Calculated properties

HSE06 gives a substitutional Ni impurity at the Hf site (NiHf) in glassy O66.67Hf16.67Si16.67 (mean over sites) (remark: this method missed its lab check; a learned potential made the glass; often inside a band) a vertical level above valence band (charge -2 to -3) of 6.66 eV and a vertical level below conduction band (charge -2 to -3) of -0.72 eV.